Simulation summary

Crystal & Symmetry & Functional & Result \\
\hline
Nb$_{4}$Se$_{8}$Sr & C2/m, No. 12 & r2SCAN+rVV10 & electrons per atom (filled shells, Nb 4d) 4.0; band centre from the Fermi level (filled shells, Nb 4d) -2.73 eV; electrons per atom (filled shells, Se 4p) 4.5; band centre from the Fermi level (filled shells, Se 4p) -3.05 eV \\
Ni$_{5}$PSc & P4/mmm, No. 123 & r²SCAN & electrons per atom (filled shells, Sc 3d) 2.0; band centre from the Fermi level (filled shells, Sc 3d) -2.77 eV; electrons per atom (filled shells, Ni 3d) 8.9; band centre from the Fermi level (filled shells, Ni 3d) -2.29 eV; electrons per atom (filled shells, P 3p) 3.8; band centre from the Fermi level (filled shells, P 3p) -5.88 eV \\
O$_{7}$PuSTe & P2$_{1}$/c, No. 14 & r2SCAN+rVV10 & electrons per atom (filled shells, Pu 6d) 1.4; band centre from the valence band top (filled shells, Pu 6d) -4.13 eV; electrons per atom (filled shells, Pu 5f) 4.7; band centre from the valence band top (filled shells, Pu 5f) -1.01 eV; electrons per atom (filled shells, Te 5s) 1.3; band centre from the valence band top (filled shells, Te 5s) -8.05 eV \\
SrAs2S4 & Cc & r2SCAN+rVV10 & electrons per atom (filled shells, As 4s) 1.8; band centre from the valence band top (filled shells, As 4s) -10.31 eV; electrons per atom (filled shells, As 4p) 2.7; electrons per atom (filled shells, S 3p) 4.7; band centre from the valence band top (filled shells, S 3p) -2.53 eV \\
Cu$_{2}$LaMgZn$_{2}$ & P$\bar{3}$m1, No. 164 & r²SCAN & electrons per atom (filled shells, La 5d) 2.5; band centre from the Fermi level (filled shells, La 5d) -1.86 eV; electrons per atom (filled shells, La 4f) 0.2; band centre from the Fermi level (filled shells, La 4f) -1.38 eV; electrons per atom (filled shells, Cu 3d) 9.8; band centre from the Fermi level (filled shells, Cu 3d) -3.15 eV \\
Ga$_{4}$LaNaS$_{8}$ & Fddd, No. 70 & r²SCAN & electrons per atom (filled shells, S 3p) 4.7; band centre from the valence band top (filled shells, S 3p) -1.93 eV \\
CaN$_{2}$Rh$_{2}$Sr & P$\bar{4}$m2, No. 115 & r²SCAN & electrons per atom (filled shells, Rh 4d) 8.0; band centre from the Fermi level (filled shells, Rh 4d) -2.42 eV; electrons per atom (filled shells, N 2p) 4.2; band centre from the Fermi level (filled shells, N 2p) -4.27 eV \\
Ge$_{6}$Ni$_{4}$Y$_{11}$ & C2/m, No. 12 & r²SCAN & electrons per atom (filled shells, Ge 4p) 3.3; band centre from the Fermi level (filled shells, Ge 4p) -2.13 eV \\
Bi$_{2}$Ga$_{2}$O$_{7}$Rb$_{2}$ & P$\bar{3}$m1, No. 164 & r²SCAN & electrons per atom (filled shells, Rb 4p) 6.0; band centre from the valence band top (filled shells, Rb 4p) -8.60 eV; electrons per atom (filled shells, Bi 6s) 1.5; band centre from the valence band top (filled shells, Bi 6s) -7.79 eV; electrons per atom (filled shells, Bi 6p) 1.6; band centre from the valence band top (filled shells, Bi 6p) -2.40 eV \\
CdMg$_{2}$O$_{6}$S & P$\bar{1}$, No. 2 & r²SCAN & electrons per atom (filled shells, Cd 4d) 10; band centre from the valence band top (filled shells, Cd 4d) -6.17 eV; electrons per atom (filled shells, S 3p) 1.2; band centre from the valence band top (filled shells, S 3p) -7.54 eV; electrons per atom (filled shells, O 2p) 5.1; band centre from the valence band top (filled shells, O 2p) -3.18 eV \\
CuMg$_{3}$Pt$_{2}$ & Cmmm, No. 65 & r²SCAN & electrons per atom (filled shells, Pt 5d) 9.4; band centre from the Fermi level (filled shells, Pt 5d) -3.34 eV; electrons per atom (filled shells, Cu 3d) 9.8; band centre from the Fermi level (filled shells, Cu 3d) -3.10 eV \\
PdPtSnSr & R3m, No. 160 & r²SCAN & electrons per atom (filled shells, Sn 5p) 3.1; band centre from the Fermi level (filled shells, Sn 5p) -3.17 eV \\
BSi$_{6}$Y$_{10}$ & P$\bar{3}$1m, No. 162 & r²SCAN & electrons per atom (filled shells, Y 4d) 2.0; band centre from the Fermi level (filled shells, Y 4d) -2.00 eV; electrons per atom (filled shells, Si 3p) 3.2; band centre from the Fermi level (filled shells, Si 3p) -1.99 eV; electrons per atom (filled shells, B 2p) 2.5; band centre from the Fermi level (filled shells, B 2p) -1.08 eV \\
Nb2FeAl3 & P63/mmc & r²SCAN & electrons per atom (filled shells, Nb 4d) 4.3; band centre from the Fermi level (filled shells, Nb 4d) -1.89 eV; electrons per atom (filled shells, Fe 3d) 6.8; band centre from the Fermi level (filled shells, Fe 3d) -2.35 eV; electrons per atom (filled shells, Al 3p) 2.3; band centre from the Fermi level (filled shells, Al 3p) -3.60 eV \\
Na$_{2}$PbO$_{3}$ (sodium metaplumbate) & C2/m, No. 12 & r²SCAN & electrons per atom (filled shells, Pb 6s) 1.0; band centre from the valence band top (filled shells, Pb 6s) -6.23 eV; electrons per atom (filled shells, Pb 6p) 0.9; band centre from the valence band top (filled shells, Pb 6p) -2.61 eV; electrons per atom (filled shells, O 2p) 5.0; band centre from the valence band top (filled shells, O 2p) -1.17 eV \\
Al$_{3}$CuY$_{2}$Zn$_{4}$ & P$\bar{4}$m2, No. 115 & r²SCAN & electrons per atom (filled shells, Al 3p) 3.0; band centre from the Fermi level (filled shells, Al 3p) -2.76 eV \\
Ag2In2Ga & C2/m & r²SCAN & electrons per atom (filled shells, Ag 4d) 9.7; band centre from the Fermi level (filled shells, Ag 4d) -5.44 eV; electrons per atom (filled shells, In 5s) 1.3; band centre from the Fermi level (filled shells, In 5s) -4.91 eV; electrons per atom (filled shells, In 5p) 1.9; band centre from the Fermi level (filled shells, In 5p) -3.49 eV \\
NPtTi$_{3}$ & Imma, No. 74 & r²SCAN & electrons per atom (filled shells, Ti 3d) 2.7; band centre from the Fermi level (filled shells, Ti 3d) -2.49 eV; electrons per atom (filled shells, Pt 5d) 8.8; band centre from the Fermi level (filled shells, Pt 5d) -4.10 eV; electrons per atom (filled shells, N 2p) 4.2; band centre from the Fermi level (filled shells, N 2p) -5.55 eV \\
B$_{4}$CaF$_{2}$O$_{6}$ & P$\bar{1}$, No. 2 & r²SCAN & electrons per atom (filled shells, B 2p) 1.0; band centre from the valence band top (filled shells, B 2p) -5.05 eV; electrons per atom (filled shells, O 2p) 4.9; band centre from the valence band top (filled shells, O 2p) -2.94 eV; electrons per atom (filled shells, F 2p) 5.6; band centre from the valence band top (filled shells, F 2p) -3.53 eV \\
C10H18N4O3 & Cmcm & r2SCAN+rVV10 & electrons per atom (filled shells, N 2p) 3.3; band centre from the valence band top (filled shells, N 2p) -3.88 eV \\
As$_{2}$Ba$_{6}$PTe & P2$_{1}$/c, No. 14 & r2SCAN+rVV10 & electrons per atom (filled shells, P 3p) 5.0; band centre from the Fermi level (filled shells, P 3p) -2.05 eV; electrons per atom (filled shells, Te 5s) 1.9; band centre from the Fermi level (filled shells, Te 5s) -11.50 eV; electrons per atom (filled shells, Te 5p) 5.4; band centre from the Fermi level (filled shells, Te 5p) -3.38 eV \\
BaIn$_{2}$PdZn & P4/nmm, No. 129 & r²SCAN & electrons per atom (filled shells, Ba 5p) 6.0; band centre from the Fermi level (filled shells, Ba 5p) -13.59 eV; electrons per atom (filled shells, Pd 4d) 9.4; band centre from the Fermi level (filled shells, Pd 4d) -2.96 eV; electrons per atom (filled shells, Zn 3d) 10; band centre from the Fermi level (filled shells, Zn 3d) -7.30 eV \\
FeGeNSr$_{2}$ & P2$_{1}$/m, No. 11 & r²SCAN & electrons per atom (filled shells, N 2p) 4.5; band centre from the Fermi level (filled shells, N 2p) -3.07 eV \\
Ac$_{2}$O$_{8}$PuTl & P2/m, No. 10 & r²SCAN & electrons per atom (filled shells, O 2p) 4.6; band centre from the valence band top (filled shells, O 2p) -2.06 eV \\
IrMnO$_{8}$Rh$_{2}$ & Cmmm, No. 65 & r2SCAN+U & electrons per atom (filled shells, Mn 3d) 4.8; band centre from the Fermi level (filled shells, Mn 3d) -5.06 eV; electrons per atom (filled shells, Rh 4d) 7.0; band centre from the Fermi level (filled shells, Rh 4d) -3.42 eV; electrons per atom (filled shells, Ir 5d) 6.5; band centre from the Fermi level (filled shells, Ir 5d) -4.22 eV \\
AuLi$_{6}$Sn & R$\bar{3}$m, No. 166 & r²SCAN & electrons per atom (filled shells, Au 5d) 9.9; band centre from the Fermi level (filled shells, Au 5d) -4.47 eV; electrons per atom (filled shells, Sn 5s) 1.6; band centre from the Fermi level (filled shells, Sn 5s) -7.11 eV; electrons per atom (filled shells, Sn 5p) 4.1; band centre from the Fermi level (filled shells, Sn 5p) -1.62 eV \\
C$_{14}$H$_{8}$CdN$_{4}$O$_{4}$ & P2$_{1}$/c, No. 14 & r2SCAN+rVV10 & electrons per atom (filled shells, Cd 4d) 10; band centre from the valence band top (filled shells, Cd 4d) -6.33 eV; electrons per atom (filled shells, C 2p) 2.6; band centre from the valence band top (filled shells, C 2p) -5.19 eV; electrons per atom (filled shells, O 2p) 4.8; band centre from the valence band top (filled shells, O 2p) -3.23 eV \\
In$_{3}$Ir$_{2}$ & P$\bar{3}$m1, No. 164 & r²SCAN & electrons per atom (filled shells, Ir 5d) 8.2; band centre from the Fermi level (filled shells, Ir 5d) -2.38 eV; electrons per atom (filled shells, In 5s) 1.0; band centre from the Fermi level (filled shells, In 5s) -6.36 eV; electrons per atom (filled shells, In 5p) 2.0; band centre from the Fermi level (filled shells, In 5p) -3.79 eV \\
BiIn$_{9}$Mg$_{2}$ & P4/mmm, No. 123 & r²SCAN & electrons per atom (filled shells, Bi 6p) 3.0; band centre from the Fermi level (filled shells, Bi 6p) -2.96 eV \\
Ag$_{5}$Ba$_{2}$LaSe$_{6}$ & C2/m, No. 12 & r2SCAN+rVV10 & electrons per atom (filled shells, Ag 4d) 9.8; band centre from the valence band top (filled shells, Ag 4d) -3.75 eV; electrons per atom (filled shells, Ba 5p) 6.0; band centre from the valence band top (filled shells, Ba 5p) -12.99 eV; electrons per atom (filled shells, La 5d) 1.9; electrons per atom (filled shells, La 4f) 0.2 \\
CaInPt & Pnma, No. 62 & r²SCAN & electrons per atom (filled shells, Pt 5d) 9.3; band centre from the Fermi level (filled shells, Pt 5d) -3.11 eV; electrons per atom (filled shells, In 5s) 1.4; band centre from the Fermi level (filled shells, In 5s) -5.75 eV; electrons per atom (filled shells, In 5p) 2.4; band centre from the Fermi level (filled shells, In 5p) -2.84 eV \\
CaRu$_{2}$Sb$_{3}$ & Cmcm, No. 63 & r²SCAN & electrons per atom (filled shells, Ru 4d) 7.6; band centre from the Fermi level (filled shells, Ru 4d) -2.64 eV; electrons per atom (filled shells, Sb 5s) 1.7; band centre from the Fermi level (filled shells, Sb 5s) -9.85 eV; electrons per atom (filled shells, Sb 5p) 3.5; band centre from the Fermi level (filled shells, Sb 5p) -3.73 eV \\